DFT results

| crystal | system | method | remark | mean adsorption energy per H atom (H taken from gaseous ½ H2, negative if exothermic) [eV] |
|---|---|---|---|---|
| layer of atomic H on the stepped Mo(321) surface | H at a coverage of 14.4 × 10¹⁸ atoms m⁻² | RPBE on rescaled rev-vdW-DF2 geometries | the same calculation in rev-vdW-DF2 missed its lab check on pure metals | -0.52 |